* monoclinic FeNbO<sub>4</sub>(001) surface (space group C2/m, monoclinic): r²SCAN surface formation energy 0.7 J/m2
* rhombohedral Hf<sub>5</sub>Al<sub>2</sub>C<sub>3</sub> (space group R-3m, rhombohedral), isolated N impurity: r²SCAN enthalpy of solution of N substituting for C -3.75 eV, solution energy of N on the C site at saturation 0.04 eV, N_C defect relaxation volume ΔV<sub>rel</sub> -3.1 Å3
* Au2InGa (space group P21/m), (100) surface: r²SCAN electron work function 4.3 eV
* rhombohedral Tm<sub>6</sub>NpO<sub>12</sub> (space group R-3, rhombohedral): r²SCAN bulk modulus B 160 GPa
* monoclinic Na<sub>2</sub>ZnGeO<sub>4</sub> (space group Pc, monoclinic): the study of doping limits (r2SCAN, against HSE06's band edges) n-type Fermi-level pinning position below the conduction band edge -0.185 eV, p-type pinning level E<sub>pin</sub> − E<sub>VBM</sub> 1.56 eV
* tetragonal Tb<sub>5</sub>SiTe<sub>4</sub> (space group I4/m, tetragonal): r2SCAN+rVV10 relative area of the {001} form in the equilibrium morphology 35.5 %
* triclinic Cu<sub>23</sub>SnO<sub>24</sub> (space group P-1, triclinic): r2SCAN+U density ρ 6.48 g/cm³, energy above the lowest-energy combination of other phases 53 meV/atom
* orthorhombic Y<sub>4</sub>BiSe<sub>2</sub> (space group Cmcm, orthorhombic): r2SCAN+rVV10 density ρ 6.37 g/cm³, energy above the lowest-energy combination of other phases 21 meV/atom, cohesive energy (E<sub>coh</sub>) 5.10 eV atom⁻¹, DOS at E<sub>F</sub> 0.45 per eV per atom
* tetragonal YSc<sub>2</sub>Mg<sub>2</sub>(110) surface (space group I4/mmm, tetragonal): r²SCAN electron work function 3.5 eV
* sapphire (Al<sub>2</sub>O<sub>3</sub>), Ni substituting for Al (Ni<sub>Al</sub>): the study of a defect (r2SCAN, along one configuration coordinate) full width at half-maximum (FWHM) of the defect-related PL band at room temperature 0.79 eV, defect electron-phonon coupling strength (Huang-Rhys S) 13.9
* scheelite-type SmVO<sub>4</sub>: HSE06 (remark: 4f moments left out) magnetic moment per atom 0.0 μB per atom
* Mg2Ir5SiB2 (space group P4/mbm): r²SCAN enthalpy of formation -0.7 eV atom⁻¹